DFT-PBEsol gives Bi3SbY4 (No. 221) (shear strain of +4.5% between the [110] and [001] directions) a calculated band gap Eg of 0.00 eV.